* cubic GaAs, gallium–sulfur complex (Ga_As–S_As), charge +1, spin 1, about Cs symmetry, nucleus: As with 4 Ga at 2.45 to 2.47 Å, 4.01 Å from the atom with the most spin, mean of 2 alike: PBEsol on HSE06 geometries (remark: the ground state is unsure) CQ(⁷⁵As) 14.3 MHz, atomic spin population (Voronoi partitioning) 0.061 electrons